Compound; Space group; System; Theory; Result; experiment
hexagonal CoCu; P63/mmc, #194; (10-10) facet, 4.3 Å thick film; DFT (PBEsol); E_vac − EF 4.0 eV; -
TaNbC2; R-3m; neutral C interstitial, 28-atom cell, from the pure elements; MACE-MPA-0 (machine-learned potential); E_f 4.9 eV; -
W; Im-3m; (110) surface, 6.7 Å film; vdW-DF-cx; calculated band gap 0.0 eV; bulk W (Im-3m): band gap = 0 eV (a metal, no gap)
zinc-blende Si0.5Ge0.5; F-43m, #216; (110) facet, 4.0-Å-thick slab passivated with hydrogen; DFT (PBE); VBM depth below vacuum 5.0 eV; -
tetragonal Pd4Se; P-421c, #114; (001) facet, 5.6 Å thick film; r2SCAN meta-GGA; "mean NN distance 2.403 Å; film thickness measured between the outermost atomic centers 5.268 Å; min. internuclear distance 2.378 Å"; -
yttrium diboride (YB2); -; (11-20)-oriented film, around 10 angstroms thick, outermost yttrium swapped out for zirconium; DFT (PBEsol); density of states within about 0.2 eV of the Fermi energy 0.598 states/eV per atom; -
monoclinic ordered Sn0.2Ge0.8S0.2Te0.8; Cm, #8; neutral Ge antisite on the Te site (site 1 of 4), 30-atom supercell; DFT (PBE); "mean radial displacement of the defect's first coordination shell (positive outward) -0.281 Å; largest host-atom relaxation distance 0.310 Å"; -
delafossite AgAlO2; R-3m; Mg substituting for Al, 1 in 7; r2SCAN meta-GGA; substitution energy E_sub 2.6 eV; -